MoO6Sr3 (P2_1/c) / r2SCAN (remark: doubtful) / hole mass (harmonic mean over directions) 4.132 m_e
Bi2Pb2Po2S3 (P-3m1) / r2SCAN+rVV10 / volume 29.9 Å³ per atom